Calculated properties

DFT-PBEsol predicts that PdPtSi2 [Pmn21] (2 + 2 superlattice) has a formation enthalpy of -0.69 eV/atom.
DFT-PBEsol predicts that Hf2LaRbO6 [No. 38] (remark: doubtful: it includes the strain energy of another functional's geometry) has a formation enthalpy of -3.29 eV/atom.
DFT-PBEsol gives ZrHf3SiCN2 [No. 1] (2/2 SL) a formation enthalpy of -1.24 eV/atom.
r²SCAN+D3(BJ) predicts that NbTaS2Te2 [No. 156] has a formation enthalpy of -0.84 eV/atom.
MACE-MPA-0+D3(BJ) (machine-learned potential) predicts that AlInO3 [No. 194] has a formation enthalpy of -2.50 eV/atom.
DFT-r2SCAN gives CsLuSeS [P2/m] (1 + 1 superlattice) a formation enthalpy of -2.01 eV/atom.
DFT (LDA) predicts that SnNiCuAg [No. 6] (4/4 SL) (remark: doubtful: it includes the strain energy of another functional's geometry) has a formation enthalpy of 0.02 eV/atom.
MACE-MPA-0 (machine-learned potential) gives ZrSc2As2Se2 [No. 47] a formation enthalpy of -1.23 eV/atom.
DFT (LDA) predicts that Sn2Si2CGe3 [No. 25] (remark: doubtful: it includes the strain energy of another functional's geometry) has a formation enthalpy of 0.26 eV/atom.
PET-OMat-S (machine-learned potential) predicts that CoPtSi2 [P4mm] has a formation enthalpy of -0.49 eV/atom.
DFT-r2SCAN gives NbWSSe3 [Pmm2] (remark: doubtful: it includes the strain energy of another functional's geometry) a formation enthalpy of -0.86 eV/atom.
DFT-r2SCAN gives BaTaO3 [Pm-3m] (remark: doubtful: it includes the strain energy of another functional's geometry) a formation enthalpy of -3.13 eV/atom.
DFT-r2SCAN predicts that RuCr2NbCN [No. 6] (2/2 SL) (remark: doubtful: it includes the strain energy of another functional's geometry) has a formation enthalpy of -0.07 eV/atom.
PBE+D3(BJ) predicts that a sheet of Zn2AsBr has a formation enthalpy of -0.28 eV/atom.
DFT-PBE gives VWTaTiC2 [No. 6] (1/1 SL) a formation enthalpy of -0.53 eV/atom.
MACE-MPA-0 (machine-learned potential) gives NiFeHf [No. 115] (2/2 SL) a formation enthalpy of -0.40 eV/atom.